When a Zn atom (bonded to 5 O; to 4 O without the defect; 3.84 Å from the defect) at an O vacancy holding one H (charge +1; as H on metal; the missing O was bonded to 1 In, 1 Ga and 2 Zn; nearest metals Ga at 1.9 Å, In at 2.3 Å, Zn at 2.6 Å, Zn at 3.1 Å and In at 3.6 Å) in amorphous InGaZnO4 is calculated with HSE06 on r²SCAN geometries (remark: such values missed their lab check; a learned potential made the glass; includes a lasting rearrangement of the glass), the quadrupole coupling C_Q of ⁶⁷Zn is -22.4 MHz. When planar-constrained hexagonal h-AlN with 25% of the cations replaced by Mg and 12.5% by Ta (clamped to the wurtzite phase's (0001) plane at +1% biaxial strain, one quasi-random Al30Mg12Ta6N48 cell) is calculated with r²SCAN+rVV10, the effective coordination number of Al is 3.8, the mean bond length of Al is 1.876 Å, the effective coordination number of Ta is 4.3, the mean bond length of Ta is 1.963 Å, the effective coordination number of Mg is 4.2 and the mean bond length of Mg is 2.004 Å. When Bi_In in bixbyite In2O3 (on the 24d site with 6 O neighbours at a mean 2.19 Å) is calculated with hybrid DFT (HSE06), the distance from the Bi atom to its nearest neighbour, O (charge +2) is 2.06 Å, the displacement of the Bi atom from the lattice site (charge +2) is 0.01 Å, the distance from the Bi atom to its nearest neighbour, O (charge +1) is 2.16 Å, the displacement of the Bi atom from the lattice site (charge +1) is 0.01 Å, the distance from the Bi atom to its nearest neighbour, O (charge 0) is 2.25 Å and the displacement of the Bi atom from the lattice site (charge 0) is 0.03 Å. We ran r²SCAN+rVV10 on PH3 adsorbed on H-passivated Si(110) with a single H bonded to every outermost Si atom (1.25 nm² cell) (remark: not checked against measurements) and found that its molecular adsorption energy (negative if bound) is -0.14 eV. We ran PBE0-D3(BJ)//ωB97X-D3(BJ) on the gas-phase dissociative electron attachment e⁻ + HNEt2 → CH3CH2NHCH2 + CH3⁻ (parent molecule: diethylamine) (remark: not checked against measurements) and found that its thermochemical threshold energy at 0 K is 3.42 eV. When Si0.5Ge0.5(100)-(2×1) with H-capped dimers (one H per dimer atom) and adsorbed SiCl4 (coverage 0.82 per nm², intact) is calculated with rev-vdW-DF2//r²SCAN+rVV10 (remark: not checked against measurements; one random arrangement of the alloy), the adsorption energy (negative if bound) is -0.30 eV. When the reaction Sc-O + H2O → Sc-OH + H-O of one molecule with one Sc-O bond in amorphous Sc2O3 (at one 2.31 Å bond picked as typical, with the attacked Sc bonded to 7 O, and the leaving O to 4 Sc at angles of 90°, 100° and 132° to the bond, with the molecule beside it, before it reacts) is calculated with r²SCAN+rVV10 (remark: a learned potential made the glass; other bonds change too), the distance from the attacked Sc to the leaving O is 2.34 Å, the distance from the attacked Sc to the molecule's O is 3.27 Å, the distance from the molecule's O to the transferred H is 1.09 Å and the distance from the leaving O to the transferred H is 3.28 Å. We ran r²SCAN + a Boltzmann-Landauer line model on a polycrystalline fcc Cu interconnect line with a 1 nm nonconducting liner (trench twice as deep as wide, 295 K, diffuse walls, grains as long as the conductor is wide) (remark: not checked against measurements; some of the line model's inputs missed their lab checks; the grain boundaries' resistance may not be converged; the grain boundaries' resistance may depend on the cell) and found that its resistance per length (8 nm wide trench) is 1340 Ω/μm, its resistance per length (10 nm wide trench) is 632 Ω/μm, its resistance per length (15 nm wide trench) is 176 Ω/μm, its resistance per length (20 nm wide trench) is 75.1 Ω/μm, its resistance per length (50 nm wide trench) is 6.29 Ω/μm and its resistance per length (12 nm wide trench) is 351 Ω/μm. When the Ruddlesden-Popper phase Ba2TiO4 ((001) film at +2% biaxial strain, space group Cmcm, the ideal Ruddlesden-Popper cell's axes a ≤ b, single domain at 0 K and fixed strain) is calculated with r²SCAN+rVV10 with PBEsol's Born charges and ε∞ (remark: this method missed its lab check), the permittivity between fields of ±1 MV/cm (normal to the film) is 18.2, the polarization induced by 1 MV/cm (normal to the film) is 1.53 μC/cm² and the energy density stored at 1 MV/cm (normal to the film) is 0.76 J/cm³. When gaseous MoCpH(CO)2 (name: dicarbonyl(cyclopentadienyl)hydridomolybdenum) is calculated with binary-encounter-Bethe (BEB) theory on Hartree-Fock orbitals with an ωB97M-V threshold (remark: not checked against measurements; Hartree-Fock's electronic state may differ from DFT's; a ground state's spin is unsure), the electron-impact ionization rate coefficient (Maxwellian electrons, kT = 2 eV) is 1.1e-15 m³/s, the electron-impact ionization rate coefficient (Maxwellian electrons, kT = 3 eV) is 6.4e-15 m³/s, the electron-impact ionization rate coefficient (Maxwellian electrons, kT = 5 eV) is 3.3e-14 m³/s and the electron-impact ionization rate coefficient (Maxwellian electrons, kT = 10 eV) is 1.5e-13 m³/s. We ran r²SCAN+rVV10 on Ta(OEt)5 adsorbed on α-cristobalite SiO2(101) with 4.9 single silanols per nm² (coverage 0.61 per nm², intact) and found that its net Bader charge on the adsorbate is 0.08 e and its vacuum level shift on adsorption is -0.50 eV. When the reaction Al(SCH3)2* + F* → AlF(SCH3)2(g) at the added Al atom (originally bonded to 5 F) on α-AlF3(01-12) carrying one AlF3 adspecies (1.92 nm² cell) is calculated with ωB97M-V//r²SCAN+rVV10 (remark: not checked against measurements), the desorption energy of the etch product is 3.72 eV. We ran r²SCAN-D4//ωB97X-D3(BJ) on the HCHO⁺ + H + 2e⁻ channel in electron ionization of gaseous CH2OH (parent molecule: hydroxymethyl radical) (remark: not checked against measurements) and found that its thermochemical threshold energy at 0 K is 12.01 eV. When a short-circuited Pt(110)/Hf0.5Zr0.5O2(001)/Pt(110) capacitor with a polar Pca2_1 film (8 cation planes thick, ordered alloy, fcc Pt strained to fit the film, abrupt single-domain model, polarization counted from cubic fluorite, polarized from bottom to top, with one O moved from the film's outermost layer into the electrode at the top interface, one per 79 Å², neutral cell) is calculated with RPBE on r²SCAN+rVV10 geometries (remark: not checked against measurements; the electrode is strained by up to 5.7%; an electrode reconstructed; the defect is spread over several sites; includes a change in the film far from the defect; includes the electrode's rearranging; an unfinished lab check has two electrodes in the wrong order), the energy to move that O into the electrode is 2.93 eV. We ran r²SCAN molecular dynamics on one impact of a neutral 6.8 eV Xe atom on bare Pt(111) surface (incident at 45° from the normal, on a line that passes 0.97 Å from Pt at the top and 1.34 Å from Pt at the top, slab at 0 K, depths below the host's highest atom, negative above it) (remark: one trajectory, not a mean) and found that its gain in potential energy (at 1.3 fs) is -0.07 eV, its gain in potential energy (at 24 fs) is -0.11 eV, its gain in potential energy (at 44.4 fs) is -0.13 eV, its gain in potential energy (at 64.8 fs) is -0.02 eV, its gain in potential energy (at 85.7 fs) is 0.59 eV and its gain in potential energy (at 108.2 fs) is 1.74 eV. When the reaction N-H* + Hf(NO3)4 → N-Hf(NO3)3* + HNO3 on a-Si3N4 with 4.3 NH2/nm² and 4.3 NH/nm² (1.16 nm² cell) is calculated with r²SCAN+rVV10 (remark: not checked against measurements; its edge-sharing tetrahedra may be unusually reactive; one patch of a glass that a learned potential made; the slab has a lower form), the reaction energy (from the separated reactants to the adsorbed products) is -0.85 eV, the reaction energy (from the separated reactants to the separated products) is -0.31 eV and the desorption energy of the gaseous product is 0.54 eV. We ran DD-RSH-CAM on Ti_Al in CuAu-ordered Ga0.5Al0.5As (an ordered alloy) (remark: less sure for a partly filled d or f shell; this method missed its lab check) and found that its transition level above valence band (+1/0) is 0.35 eV, its transition level below conduction band (+1/0) is 1.69 eV, its transition level above valence band (0/-1) is 1.42 eV and its transition level below conduction band (0/-1) is 0.61 eV. When RhCl(PF3)2 on the (111) surface of rhodium precovered with 3.8 NH species per nm² (1.57 nm² cell) is calculated with optB88-vdW//rev-vdW-DF2 (remark: the same calculation in rev-vdW-DF2 missed its lab check on clean surfaces; it may split as it lands), the adsorption energy (negative if bound) is -3.43 eV and the change in adsorption energy from the clean surface (positive if weaker) is -0.04 eV. We ran harmonic transition-state theory on RPBE//rev-vdW-DF2 on Al(N(CH3)2)Cl* decomposition to Al(N(CH3)2)* + Cl* on the aluminum-terminated (110) surface of Al3Ti and found that its log10 of the forward rate constant in s⁻¹ (200 °C) is 3.6, its log10 of the forward rate constant in s⁻¹ (300 °C) is 5.2, its log10 of the forward rate constant in s⁻¹ (400 °C) is 6.3 and its log10 of the backward rate constant in s⁻¹ (300 °C, per site at unit coverages) is 12.9. When the Ruddlesden-Popper phase Ca2ZrO4 (stress-free) is calculated with DFT (LDA) (remark: not checked against measurements), the energy relative to 1 perovskite CaZrO3 + 1 rock-salt CaO is 286.6 meV per formula unit. When the reaction [C5H6O2]H* + Ru(EtCp)2 → [C5H6O2]Ru(EtCp)* + EtCpH (Ru(EtCp)2 = bis(ethylcyclopentadienyl)ruthenium) at a full inhibitor layer of acetylacetone (enol) (bound by Hacac → C5H7O2* + ½ H2; 2.5 per nm²) on bare Ru(0001) surface (1.57 nm² cell) is calculated with optB88-vdW//r²SCAN+rVV10 (remark: not checked against measurements), the transition-state energy (relative to the separated reactants) is 1.58 eV, the activation barrier (from the adsorbed state) is 2.74 eV, the reaction energy (from the separated reactants to the adsorbed products) is 0.46 eV and the reaction energy (from the separated reactants to the separated products) is 1.96 eV. We ran r²SCAN+rVV10 on a free-standing (100) film of 5 cation layers cut from body-centred tetragonal (P42/mnm) ZnO (indexed on a 5.5 × 5.5 × 3.3 Å cell, bare) (remark: not checked against measurements; the k-mesh can miss a band edge) and found that its electron affinity (from the bulk band edge, mean of both faces) is 4.91 eV. We ran DFT (r2SCAN) on a Ga dangling bond (backed by three N) with added F near the interface of SiO2 on the polar faces of GaN (0.6 Å into the GaN from interface 1, the Ga face, (0001), of GaN against SiO2) (remark: one site in one model; the site was built around H, so may be tight; a lower structure may be missing; not checked against measurements) and found that its passivation reaction energy (negative if exothermic) exchanging atoms with F2 molecules (Fermi level at mid-gap of GaN) is -3.57 eV and its passivation reaction energy (negative if exothermic) from HF, releasing 1/2 H2 (Fermi level at mid-gap of GaN) is -0.75 eV. We ran HSE06 (partly with r²SCAN force constants) + 3- and 4-phonon and isotope scattering on wurtzite BeO (P63mc) (remark: not checked against measurements) and found that its mean phonon scattering rate at 300 K (3 THz) is 12 ns⁻¹, its mean phonon scattering rate at 300 K (4 THz) is 22 ns⁻¹, its mean phonon scattering rate at 300 K (6 THz) is 51 ns⁻¹, its mean phonon scattering rate at 300 K (8 THz) is 75 ns⁻¹, its mean phonon scattering rate at 300 K (12 THz) is 73 ns⁻¹ and its mean phonon scattering rate at 300 K (16 THz) is 85 ns⁻¹.